Simulation summary

Compound  System  Method  Remark  Average tilt of the tails away from the perpendicular to the surface [degrees]
uncoated rutile-phase TiO2(110)  ordered monolayer of the phosphonic acid C11H26NO3P (R-PO(OH)2 → RPO3H* + H*, R = 11-aminoundecyl, H* on a surface anion), 5.23 molecules per square nanometre, with 2 in the computational cell  rev-vdW-DF2  this kind of calculation missed its lab check; sensitive to the slab's thickness; such tilts were far too large; not every molecule is bonded to the surface; protons moved, so the layer isn't quite the equation's product  24